We ran r²SCAN on trigonal Al₂VHf₃C₂ (No. 156) and found that its average volume per atom is 15 Å^3/atom. We ran HSE06 on MnPtSe4 (C2/m) (remark: not the ground state) and found that its magnetic moment is 0.5 Bohr magnetons per atom. When orthorhombic Cu₂Y₃ (No. 65) is calculated with PBEsol, the bulk modulus K is 62 GPa. We ran vdW-DF3-opt1 on triclinic BiSc₁₅Te₄Se₄ (No. 1) and found that its density of electronic states g(E) within roughly 0.4 eV on either side of the Fermi level is 0.952 states/eV per atom. When monoclinic Ag₄SiGeTe₆ (No. 8) is calculated with PBEsol, the mixing enthalpy with respect to Imm2 Ag₂GeTe₃ and Imm2 Ag₂SiTe₃ is -1.332 meV/atom. We ran PET-MAD-S 1.6 (machine-learned potential) on the Pd_Mo defect in gamma-molybdenum monocarbide (1 of 18 replaced) and found that its ΔE_sub is 3.3 eV. We ran r²SCAN+SOC on the neutral V_Nb defect in hexagonal NbHf₅N₆ (No. 187) (pure-element reservoirs, 48-atom supercell) (remark: doubtful: it includes the strain energy of another functional's geometry) and found that its energy of formation is 2.9 eV. We ran PBEsol+SOC on Hf2Ir (I4/mcm) and found that its density of electronic states g(E) within roughly 0.4 eV on either side of the Fermi level is 0.956 states/eV per atom.